{"compound": "CaSe2O5", "space_group": "C2/c", "system": "neutral Cu interstitial, 32-atom cell", "method": "r²SCAN", "remark": "doubtful: differences from other cells or methods may come from unequal k-meshes, smearings or other settings", "largest spin moment on one atom [μB]": 0.180}